Q: What does HSE06 give for F on O's site in amorphous Ga-Zn oxide (Ga:Zn = 1:5) (at an O site originally bonded to Ga at 1.80 Å, Zn at 1.89 Å, Zn at 1.98 Å) (remark: a learned potential made the glass; not checked against measurements; one site in one model)?
A: The Fermi level, counted upwards from the conduction band minimum, at which the ion takes two electrons and parts into a neutral O vacancy and a distant ion (charge +1) is 0.35 eV.